Calculated properties

| Formula | Symmetry | System | Functional | Electron work function [eV] |
|---|---|---|---|---|
| orthorhombic GeTi2Zr | Cmcm | (010) surface | r2SCAN | 2.90 |
| rhombohedral B6Co12Nd | R-3m | (13-41) surface | r2SCAN | 4.68 |